First-principles data

## CsSrI₃ in #63, (131) facet
DFT-r2SCAN results
surface energy: 0.19 J/m2

## Ti₃Mn₂C in #155, (02-21) facet
DFT-r2SCAN results
surface energy: 2.18 J/m2

## Fe₂AlB₂ in #55, (201) facet
DFT-r2SCAN results
surface energy: 2.23 J/m2

## BiHg3Se3SBr in P63mc, (11-23) surface
r2SCAN+rVV10 results
surface energy: 0.42 J/m2

## WOs3 in P63/mmc, (10-10) surface
DFT-r2SCAN results
surface energy: 3.16 J/m2

## Cs₂Mg₂Be₃F₁₂ in #198, (110) facet
DFT-r2SCAN results
surface energy: 0.78 J/m2

## Cs₃MnCl₅ in #140, (100) facet
r2SCAN+U results
surface energy: 0.16 J/m2

## ScSbO₄ in #13, (010) facet
DFT-r2SCAN results
surface energy: 1.32 J/m2

## Sr₂CoPd₂Si in #12, (10-1) facet
DFT-r2SCAN results
remark: perhaps lowered by a distortion
surface energy: 0.54 J/m2

## AgScF₆ in #225, (311) facet
DFT-r2SCAN results
surface energy: 0.40 J/m2

## denningite-type MnTe₂O₅, (110) facet
r2SCAN+U results
surface energy: 0.55 J/m2

## SrCaFeNbO6 in Cc, (111) surface
DFT-r2SCAN results
surface energy: 1.19 J/m2

## ScBP₂ in #122, (001) facet
DFT-r2SCAN results
remark: perhaps lowered by a distortion
surface energy: 0.81 J/m2

## Cs2AgRhCl6 in Fm-3m, (111) surface
DFT-r2SCAN results
surface energy: 0.23 J/m2

## Hf₂Nb₂Mn₆GaAl in #164, (11-22) facet
DFT-r2SCAN results
surface energy: 2.14 J/m2

## LaHg2 in P63/mmc, (10-13) surface
DFT-r2SCAN results
surface energy: 0.82 J/m2